[HSE06 on r²SCAN geometries] amorphous In-Ga-Zn-O (In:Ga:Zn = 1:1:4), H atom (of a hydroxyl; nearest O at 0.964 and 2.78 Å; its O has Zn at 2.04 Å (which has 4 O), Zn at 2.16 Å (6 O), Zn at 2.19 Å (4 O)) at interstitial H (charge -1; as a hydroxyl; nearest metals Zn at 2.5 Å, Zn at 2.7 Å, Zn at 2.8 Å, Zn at 2.8 Å and Ga at 3.0 Å) (remark: such values missed their lab check, which had only other elements; a learned potential made the glass; metals trap two of the electrons, and in HSE06 such forms are almost never as stable as charge +1): ²H quadrupole coupling constant C_Q = 0.314 MHz, electric-field-gradient (EFG) asymmetry η = 0.03
[r²SCAN+rVV10 on r²SCAN geometries] HCl/Si(100) at a coverage of 1.7 HCl per nm² (starting from the clean p(2×2) buckled-dimer surface), recoil ejection of SiCl from the surface, SiCl with 3 Si-Si bonds to the surface given a translational kick straight out along the normal, its Si starting 1.94 Å under the highest atom, in a 1.18 nm² cell at 0 K (remark: the same calculation in r2SCAN missed its lab check on differences between elements' cohesive energies): energy cost of removing a neutral SiCl group with both fragment and surface held rigid = 6.37 eV
[HSE06] monoclinic HfO2 (P2_1/c, No. 14), Sr_Hf-V_O associate, charge -1, spin 1/2, on the O site with 3 Hf at a mean 2.08 Å, about C1 symmetry, nucleus: Hf with 6 O at 2.05 to 2.18 Å, with the most spin (remark: hardly checked against measurements for such a metal; the orbital term is left out, and may be large; the isotropic part lacks core polarization): isotropic hyperfine coupling constant of ¹⁷⁷Hf = 225 MHz, axial part (A∥ − A_iso)/2 of the ¹⁷⁷Hf hyperfine tensor = 14.3 MHz
[r²SCAN on HSE06 geometries] alpha-quartz SiO2, As_Si-Ga_Si associate, charge +1, spin 1/2, about C1 symmetry, nucleus: O with 1 Si at 1.70 Å and 1 Ga at 1.94 Å, with the most spin (remark: HSE06, which gave the structure, may spread the hole too far; in a test radical the isotropic part was over 25% off the all-electron value): isotropic hyperfine interaction with the oxygen-17 nucleus = -83.3 MHz, ¹⁷O dipolar hyperfine coupling T (A∥ = a_iso + 2T) = -107 MHz
[r²SCAN on r²SCAN+rVV10 geometries] (2×2)-O/Ru(0001) (0.25 ML, hcp hollow), Cl atom (bonded to S; one of 2 alike) of intact adsorbed SOCl2, adsorbed at a surface density of 0.99 × 10¹⁴ per cm² (remark: at best metastable, as a reacted form is lower): Q_Bader of Cl (ground state) = -0.24 e, Cl Bader charge (core-hole state, incl. hole charge) = 0.10 e, gain in QTAIM electron population of the adsorbate due to the core hole (exaggerates the charge transfer) = 0.90, initial-state ΔBE(Cl 2p3/2) range across like atoms (max − min) = 0.23 eV
[HSE06] GaN, Re_Ga defect, charge +1, spin 1/2, about Cs symmetry, nucleus: Ga with 4 N at 1.92 to 2.00 Å, 3.1 Å from the atom with the most spin, mean of 4 alike: ⁶⁹Ga quadrupolar coupling constant CQ = 19.7 MHz, EFG asymmetry (Vxx − Vyy)/Vzz = 0.38, atomic spin population (Voronoi partitioning) = 0.011 electrons, Ns↑ − Ns↓ in the atom's PAW sphere = 0.004 electrons, atomic p spin population ρp (PAW sphere) = 0.008 electrons, d contribution to the site's PAW-sphere spin magnetisation = 0.001 electrons
[r2SCAN] Mg at the Σ13 (510)[001] STGB in fcc Al, one solute per 1.22 nm² of boundary area (remark: not checked against measurements): segregation energy to the free surface, referenced to a substitutional solute in bulk Al, most favourable site on either fracture surface (negative favours segregation) = -0.39 eV
[optB88-vdW on rev-vdW-DF2 geometries] clean (110) facet of RuO2, ordered monolayer of the phosphonic acid C8H19O3P (R-PO(OH)2 → RPO3H* + H*, R = octyl, H* on a surface anion), areal density 3.4 nm⁻², 2-molecule supercell (remark: not checked against measurements; r2SCAN+rVV10's magnetism here may be an artefact; noisy by about 0.05 eV): substrate work function before coating = 5.76 eV
[RPBE ΔSCF on r²SCAN+rVV10 geometries] clean CoSi2(111) surface with Si–Co–Si trilayer termination, Ta atom (bonded to 5 F, and to Co and Si of the surface) of intact adsorbed TaF5, adsorbed at a surface density of 0.91 × 10¹⁴ per cm² (remark: not checked against measurements; partly dissociated, with a bond stretched by over 18%; less sure for a transition metal in a compound): shift in Ta 4f7/2 core ionisation energy (binding energy plus adsorbate-free surface work function) relative to tantalum attached to 5 F in TaF5 gas = -4.95 eV
[r²SCAN+rVV10] orthorhombic (Pca2_1) ZrO2(001) ferroelectric capacitor with Mo(110) electrodes at zero bias, 8 cation planes thick, bcc Mo strained to fit the film, abrupt single-domain model, polarization counted from cubic fluorite, with 1/2 O removed for each outermost cation at its top interface, polarized away from the top interface (remark: not checked against measurements): top-interface CBO shift from the stoichiometric-interface value = -0.07 eV
[r²SCAN+rVV10] TiO2 in non-crystalline form, reaction Ti-O + CH3OH → Ti-OCH3 + H-O of one molecule with one Ti-O bond, transition state of the reaction at one 1.84 Å bond chosen for a low-energy saddle point, where the Ti under attack has 6 O neighbours and the leaving O has 2 Ti, its other bond lying at 101° to this one (remark: a learned potential made the glass; other bonds change too): net Bader charge of the titanium atom under attack = 2.31 e, AIM charge on the departing oxygen atom = -1.17 e, AIM charge on the oxygen atom from the reactant molecule = -1.18 e, Bader charge on the transferred H atom = 0.66 e
[HSE06 on r²SCAN geometries] a-Ga-Zn-O (cation ratio Ga:Zn = 5:1), O atom (bonded to 3 Ga; 2.85 Å from the defect) at an O vacancy (charge +2; the missing O was bonded to 3 Ga; nearest metals Ga at 2.2 Å, Ga at 2.3 Å, Ga at 2.4 Å, Ga at 2.9 Å and Ga at 3.3 Å) (remark: such values missed their lab check; a learned potential made the glass): ¹⁷O quadrupole coupling C_Q (eQV_zz/h) = 6.58 MHz